First-principles data

Crystal & Symmetry & Case & Functional & Remark & On-site force constant of H (softest direction) [eV/Å²] & On-site force constant of H (intermediate direction) [eV/Å²] & On-site force constant of H (stiffest direction) [eV/Å²] \\
\hline
monoclinic zirconium(IV) oxide & P2$_1$/c & H replacing O, three-coordinate oxygen site, defect charge -1 & r2SCAN meta-GGA & sensitive to a small gap between the defect's levels & 1.1 & 4.7 & 7.5 \\